crystal, space group, theory, result
SrY2Ni9, R-3m, r2SCAN, mean Bader atomic volume of strontium 15.7 Å3; mean Bader atomic volume of yttrium 14.5 Å3; mean Bader atomic volume of nickel 14.4 Å3
C14H18O3, P2_1, r²SCAN+rVV10, mean Bader atomic volume of carbon 8.7 Å3; mean Bader atomic volume of hydrogen 6.5 Å3; mean Bader atomic volume of oxygen 15.6 Å3
YMg3Pd2, Immm, r2SCAN, mean Bader atomic volume of yttrium 16.7 Å3; mean Bader atomic volume of magnesium 8.7 Å3; mean Bader atomic volume of palladium 40.7 Å3
PtCu6Zn, P4/mmm, r2SCAN, mean Bader atomic volume of platinum 17.7 Å3; mean Bader atomic volume of copper 11.4 Å3; mean Bader atomic volume of zinc 11.7 Å3